DFT results

Compound  Space group  Case  Theory  Remark  Result
interstitial B at the Σ3 (111)[1-10] STGB in fluorite NiSi2  -  0.88 nm² per solute atom  RPBE  not checked against measurements; on the faces it's nearly two separate defects  Rice-Wang change in the work of separation per solute atom (negative if embrittling) (solute at its most stable site on either fracture surface) 1.02 eV
cubic Y2O3  Ia-3, cubic  H–H defect pair (H(i)–H(i)), charge +1, spin 1/2, about C1 symmetry, nucleus: H with 1 O at 0.99 Å and 3 Y at 2.33 to 2.68 Å, part of the defect, 4.67 Å from the atom with the most spin  r2SCAN on HSE06 geometries  this charge is never the stable one  isotropic ¹H hyperfine coupling a -0.08 MHz; axial ¹H hyperfine coupling b (A∥ = a + 2b) 0.70 MHz; net spin on the atom (in its Voronoi cell) 0.000 electrons
HfSiO4  I41/amd  interstitial Co  r2SCAN with HSE06 band edges  a lower state may be missing; less sure for a partly filled d or f shell; the host's gap may be too narrow  transition level above valence band (+2/+1) 2.84 eV; transition level below conduction band (+2/+1) 4.41 eV; transition level above valence band (+1/0) 5.22 eV; transition level below conduction band (+1/0) 2.02 eV; transition level above valence band (0/-1) 5.52 eV; transition level below conduction band (0/-1) 1.73 eV
amorphous InGaZnO4 (cooled at 270 K/ps)  -  Ga atom (neighbours O at 1.91, 1.93, 2.05, 2.10 and 2.12 Å; H at 1.76 Å; nearest metal Ga at 2.99 Å; 1.76 Å from the defect) at an O vacancy with one H 3.6 Å away (charge -1; as H on metal; the missing O was bonded to 2 In and 1 Ga; the metals nearest to the vacant site are Zn at 1.5 Å, In at 1.9 Å, Zn at 2.1 Å, Zn at 2.6 Å and Ga at 3.0 Å)  r2SCAN  such values missed their lab check; a learned potential made the glass; metals trap two of the electrons, and in HSE06 such forms are almost never as stable as charge +1; includes a lasting rearrangement of the glass  quadrupole coupling C_Q of ⁷¹Ga 17.1 MHz; field-gradient asymmetry η 0.53
In-Ga-O in the amorphous phase (In:Ga at. ratio 1:2)  -  O atom (bonded to 1 In and 2 Ga; 3.49 Å from the defect) at interstitial H (charge -1; as H on metal; nearest metals In at 1.8 Å, In at 2.0 Å, Ga at 2.7 Å, Ga at 2.9 Å and Ga at 3.0 Å)  r2SCAN  such values missed their lab check; a learned potential made the glass; usually not the lowest form at this charge  quadrupole coupling C_Q of ¹⁷O -4.59 MHz; field-gradient asymmetry η 0.58
α-cristobalite SiO2 (101) face, 4.9 single silanols per square nanometre, after adding 0.6 HF units per square nanometre  -  recoil ejection of SiF from the surface, outward momentum normal to the surface imparted to the entire SiF moiety, attached via 3 Si–O bonds with its Si lying 3.13 Å beneath the topmost atom, 1.63 nm² simulation cell, 0 K  r2SCAN  not checked against measurements  frozen-atom removal energy (to take neutral SiF far away with every atom frozen) 16.27 eV
InAl3P4  P-43m  Be on In's site, an ordered alloy, in the growth that favours it most, with chemical potentials relative to the elements of -0.23 eV for Be and -0.27 eV for In  r2SCAN with HSE06 band edges  not checked against measurements  formation energy with Fermi level at valence band top (charge +1) 1.56 eV; formation energy with Fermi level at valence band top (charge -1) 1.50 eV; formation energy with Fermi level in mid gap 0.30 eV
6-cation-layer rutile (P42/mnm) SnO2(100) slab in vacuum  -  (2×1) cell, peroxide-type oxygen coverage of 1 added O per 30 Å² on each side  r2SCAN+rVV10  not checked against measurements; the k-mesh can miss a band edge  ionisation energy (mean of both faces) 8.02 eV; electron affinity (mean of both faces) 7.03 eV; theoretical band gap (counting any surface states) 1.0 eV
clean NiAl(110) slab  -  F atom (bonded to Ta; one of 3 alike) of intact adsorbed TaF5, coverage 1.08 × 10¹⁴ cm⁻²  RPBE ΔSCF on r2SCAN+rVV10 geometries  not checked against measurements  core-level F 1s binding-energy shift (relative to F bonded to Ta in gaseous TaF5, a mean over 5 such atoms, after adding the adsorbate-free surface's work function) -3.39 eV
1T-HfS2  P-3m1, trigonal  Er dopant on a Hf site (Er(Hf)), each chemical potential set to the energy per atom of the pure element  r2SCAN+rVV10 with HSE06 band edges  the guest's 4f shell is frozen; not checked against measurements  formation energy with Fermi level in mid gap -0.07 eV; most stable charge with Fermi level in mid gap -1 e
SiHCl3* dissociating to SiHCl2* and Cl* on δ-Ni2Si(100) (b < a < c), Ni-terminated and precovered with 22.9 Ni/nm²  -  1.05 nm² of surface per periodic cell  harmonic transition-state theory on RPBE//rev-vdW-DF2  an adsorbed state may be short-lived; it may split as it lands; the saddle is mainly another motion than the bond's breaking  log10 of the forward rate constant in s⁻¹ (200 °C) 7.8; log10 of the forward rate constant in s⁻¹ (300 °C) 8.6; log10 of the forward rate constant in s⁻¹ (400 °C) 9.2
hexagonal La2O3  P-3m1  N on O's site next to interstitial H, charge -1, spin 1/2, on the O site with 6 La at a mean 2.73 Å, about C3v symmetry, nucleus: O with 4 La at 2.33 to 2.42 Å, 3.82 Å from the atom with the most spin, mean of 3 alike  HSE06  this charge is never the stable one  isotropic ¹⁷O hyperfine coupling a -0.84 MHz; axial ¹⁷O hyperfine coupling b (A∥ = a + 2b) -2.45 MHz; quadrupole coupling eQVzz/h of ¹⁷O 0.79 MHz; field-gradient asymmetry η 0.70; net spin on the atom (in its Voronoi cell) 0.044 electrons; net p spin on the atom (in its PAW sphere) 0.009 electrons
the reaction (CH3)2NNH2* → CH3N(CH2)NH2* + H* on Ru(0001) precovered with 1.3 PhEt per nm²  -  1.59 nm² cell, PhEt: ethylbenzene  rev-vdW-DF2  this method missed its lab check on clean surfaces' barriers  activation barrier from the adsorbed reactant 0.73 eV
In-Ga-O in the amorphous phase (In:Ga at. ratio 1:1)  -  O atom (bonded to 2 In and 1 Ga; 2.95 Å from the defect) at an O vacancy (charge 0; the missing O was bonded to 3 In and 1 Ga; nearest metals In at 1.7 Å, Ga at 1.8 Å, In at 2.2 Å, In at 2.6 Å and Ga at 3.0 Å)  HSE06 on r2SCAN geometries  such values missed their lab check; a learned potential made the glass  quadrupole coupling C_Q of ¹⁷O 4.23 MHz
In-Zn-O in the amorphous phase (In:Zn at. ratio 1:2)  -  O atom (bonded to 2 In and 2 Zn; 3.75 Å from the defect) at interstitial H (charge -1; as a hydroxyl; nearest metals Zn at 2.4 Å, Zn at 2.4 Å, In at 2.6 Å, In at 2.7 Å and Zn at 2.7 Å)  r2SCAN  not checked against measurements; a learned potential made the glass; it may ionize in a larger cell; metals trap two of the electrons, and in HSE06 such forms are almost never as stable as charge +1; includes a lasting rearrangement of the glass; without the cell's charged background, about 0.2 eV higher per unit of positive charge; with the core hole its sign may differ  initial-state O 1s binding-energy shift (relative to its element's mean in the defect-free film) -0.07 eV; initial-state O 1s binding-energy shift (relative to the same atom without the defect) -0.44 eV
surface reaction Si3H8_ad → SiH3SiHSiH3_ad + H_ad on Si-terminated WSi2(112) (tetragonal phase) in the presence of 18.5 coadsorbed W per nm²  -  1.24 nm² of surface per periodic cell  rev-vdW-DF2  this method missed its lab check on clean surfaces' barriers; the layer is metastable; only an estimate, as no saddle converged; a reactant or product has no intact minimum; the top lies below the separated reactants or products  energy of the transition state relative to the gas-phase reactant -6.87 eV; energy of the transition state less that on the clean surface, both relative to the gas -6.64 eV